DFT results

LAK gives Si2GeC (Cm) (at 16 GPa) an electronic density of states near the Fermi level (within about 0.2 eV) of 0.135 states/eV per atom. GGA-PBEsol gives Cu (Fm-3m) an electronic density of states near the Fermi level (within about 0.2 eV) of 0.296 states/eV per atom, a mean Fermi velocity ⟨v_F⟩ of 10.98 10⁵ m/s, a G_H of 58.61 GPa, a VRH-averaged elastic modulus E of 157.2 GPa, a single-crystal elastic constant C11 of 204.4 GPa and a single-crystal elastic constant C12 of 144.5 GPa. In the lab, Cu (Fm-3m) shows a shear modulus of 48 GPa (fcc), a Young's modulus of 117 GPa (hard temper), a C11 of 168 GPa (single crystal, 300 K) and a C12 of 121 GPa (fcc, single crystal, 298 K). BLYP predicts that TiRuNbN3 (P3m1) has an electronic density of states near the Fermi level (within about 0.2 eV) of 0.353 states/eV per atom. r2SCAN+SOC predicts that L12 HfRh3 (-2.4% biaxial strain in the (001) plane) has an electronic density of states near the Fermi level (within about 0.2 eV) of 0.828 states/eV per atom, a mean Fermi velocity ⟨v_F⟩ of 4.531 10⁵ m/s, an energy relative to the unstrained structure of 20.84 meV/atom and a ⟨σ_∥⟩ (tension positive) of -9.555 GPa. revPBE predicts that Co3InN (Pm-3m) (on the lattice of Co3CdN) has an electronic density of states near the Fermi level (within about 0.2 eV) of 0.564 states/eV per atom, a spin polarization near the Fermi level of -43.41 % and a largest single-site spin moment (m_max) of 0.981 Bohr magnetons. RPBE predicts that W2PdNi (Pmmm) has an electronic density of states near the Fermi level (within about 0.2 eV) of 0.973 states/eV per atom and a mean Fermi velocity ⟨v_F⟩ of 3.340 10⁵ m/s. revPBE predicts that ordered PdGe0.5Si0.5 (Pmc2_1) (+5.4% shear strain between [001] and [100]) has an electronic density of states near the Fermi level (within about 0.2 eV) of 0.287 states/eV per atom. GGA-PBEsol predicts that TaGe2Sb (R3m) (+3% biaxial strain in the (0001) plane) has an electronic density of states near the Fermi level (within about 0.2 eV) of 0.516 states/eV per atom, a mean Fermi velocity ⟨v_F⟩ of 3.591 10⁵ m/s, an energy relative to the unstrained structure of 13.51 meV/atom and a ⟨σ_∥⟩ (tension positive) of 3.565 GPa. GGA-PBEsol gives PtPdTe2Se2 (Pm) (+2.4% uniaxial strain along [010]) an electronic density of states near the Fermi level (within about 0.2 eV) of 0.415 states/eV per atom, an energy relative to the unstrained structure of 4.127 meV/atom and a uniaxial stress (tension positive) of 2.565 GPa. revPBE predicts that GaAlSb2 (C2/m) (-1% biaxial strain in the (001) plane) (remark: doubtful: the k-mesh, or the interpolation on it, may be too coarse) has an electronic density of states near the Fermi level (within about 0.2 eV) of 0.340 states/eV per atom and a mean Fermi velocity ⟨v_F⟩ of 9.976 10⁵ m/s. DFT-LDA predicts that CdGa2As2 (Cmmm) (at 2 GPa) (remark: doubtful) has an electronic density of states near the Fermi level (within about 0.2 eV) of 0.390 states/eV per atom. GGA-PBEsol predicts that NaCl-type AgF (remark: doubtful) has an electronic density of states near the Fermi level (within about 0.2 eV) of 0.224 states/eV per atom. revTPSS gives IrO2 (P4_2/mnm) (-4.5% uniaxial strain along [001], other dimensions held) an electronic density of states near the Fermi level (within about 0.2 eV) of 0.444 states/eV per atom. LDA (VWN) gives MoN (P63/mmc) (-1% biaxial strain in the (0001) plane) an electronic density of states near the Fermi level (within about 0.2 eV) of 0.388 states/eV per atom. GGA-PBE gives Co2Pd (Immm) (+3% biaxial strain in the (001) plane) an electronic density of states near the Fermi level (within about 0.2 eV) of 1.165 states/eV per atom, a mean Fermi velocity ⟨v_F⟩ of 2.838 10⁵ m/s, a spin polarization near the Fermi level of -76.15 % and a largest single-site spin moment (m_max) of 1.827 Bohr magnetons. GGA-PBEsol gives Zr2Ga6C (Fm-3m) an electronic density of states near the Fermi level (within about 0.2 eV) of 0.584 states/eV per atom. GGA-PBE gives TiTaSi4 (Amm2) (-0.75% biaxial strain in the (001) plane) an electronic density of states near the Fermi level (within about 0.2 eV) of 0.428 states/eV per atom. r2SCAN+rVV10 gives VPtSe2Te2 (P2/m) (on the lattice of WPtSe2Te2) an electronic density of states near the Fermi level (within about 0.2 eV) of 0.437 states/eV per atom, a spin polarization near the Fermi level of 32.59 % and a largest single-site spin moment (m_max) of 1.772 Bohr magnetons. GGA-PBEsol predicts that PdNiSn2 (Pmn2_1) has an electronic density of states near the Fermi level (within about 0.2 eV) of 0.274 states/eV per atom. RPBE gives Sc2Ag5Al (R-3m) (-1% uniaxial strain along [11-20]) an electronic density of states near the Fermi level (within about 0.2 eV) of 0.611 states/eV per atom. GGA-PBEsol predicts that BaCaGa2Bi2 (P2/m) (+2.4% uniaxial strain along [100], other dimensions held) has an electronic density of states near the Fermi level (within about 0.2 eV) of 0.365 states/eV per atom, an energy relative to the unstrained structure of 2.175 meV/atom and a uniaxial stress (tension positive) of 1.028 GPa. DFT-LDA predicts that hexagonal NiTe (-3% uniaxial strain along [0001], other dimensions held) has an electronic density of states near the Fermi level (within about 0.2 eV) of 0.584 states/eV per atom, an energy relative to the unstrained structure of 9.403 meV/atom and a uniaxial stress (tension positive) of -5.967 GPa. r²SCAN predicts that FeCo3PtNi3 (P4mm) (+2% uniaxial strain along [001]) has an electronic density of states near the Fermi level (within about 0.2 eV) of 0.804 states/eV per atom, a spin polarization near the Fermi level of -67.34 % and a largest single-site spin moment (m_max) of 3.245 Bohr magnetons. GGA-PBEsol gives TaTi3Si4 (Pmmm) (+2.4% biaxial strain in the (100) plane) an electronic density of states near the Fermi level (within about 0.2 eV) of 0.602 states/eV per atom.